tetragonal Al₂LuYO₆ in I-42m (external pressure of 15 GPa) was studied in r²SCAN, where its calculated band gap equals 4.36 eV.
tetragonal ordered HfGe₀.₅Si₀.₅O₄ in I-4 (under uniaxial strain of +3% in the [100] direction) was studied in MACE-MPA-0 (machine-learned potential), where its energy relative to the unstrained cell equals 8.774 meV/atom and its uniaxial stress, positive in tension equals 9.235 GPa.
Within r²SCAN, Au3La in P4/mmm is found to have a volume of 22.6 Å³ per atom.
orthorhombic ZnSb in Pbca (lattice fixed to that of ZnBi) was studied in PBEsol, where its mean distance to the nearest neighbour equals 2.719 Å and its mean distance from the Sb site to its 5 nearest neighbours equals 2.820 Å.